Computed values

With r2SCAN meta-GGA, we obtain for HgLa2O2S2 (space group P42/nmc) a volume of 20.8 Å³ per atom.